First-principles data

compound, symmetry, system, method, remark, result, measured
Ag2MgSiSSe3(010) slab, Cm, 16.2-Å-thick slab, DFT (r2SCAN), -, electron affinity 4.2 eV, -
InNiMg(100) slab, Pnma, 17.0-Å-thick slab, HSE12s+SOC, doubtful: it includes the strain energy of another functional's geometry, surface energy 1.1 J/m2, -
cubic perovskite YbCsBr3, -, "substitutional Cl on the Br site (ClBr), on 1 of 24 sublattice sites", SevenNet-l3i5 (machine-learned potential), -, substitution energy -0.4 eV, -
Ag4CuS2, R-3m, "(0001) surface, 14.2 Å film", BEEF-vdW, -, surface energy 0.2 J/m2, -
NbInO3, R-3, -, hybrid DFT (HSE06), -, calculated band gap 1.1 eV, -
Pt2Nb(110) slab, I4/mmm, 4.8-Å-thick slab, hybrid DFT (HSE06), doubtful: it includes the strain energy of another functional's geometry, surface energy 1.9 J/m2, -
ZnNi4O5(100) slab, C2/m, 4.3-Å-thick slab, DFT (PBEsol), not the ground state; doubtful, largest spin moment on one atom 0.645 μB, -
ordered Hf0.5Zr1.5TaN3, Cm, "neutral Zr on the Ta site (ZrTa) (site 2 of 2), 36-atom simulation cell", DFT (r2SCAN), -, density of states within about 0.4 eV of the Fermi level 0.317 states/eV per atom, -
AlY3Se2, -, "slab cut parallel to the (001) plane, around 13 Å in thickness, indices relative to the ordered structure's axes, outermost Y exchanged for Lu", DFT (PBEsol), -, density of states within about 0.2 eV of the Fermi level 0.246 states/eV per atom, -
tetragonal TiBaO3, -, -, rigid-ion Morse (force field), doubtful, bulk modulus 163 GPa, bulk modulus = 174 GPa
ordered ZnSiP1.5Sb0.5, C2, -, hybrid DFT (HSE06), -, formation energy -0.3 eV/atom, -
ordered In0.625Al0.375Sb, Pm, -, DFT (LDA), -, calculated gap between filled and empty levels 0.042 eV, -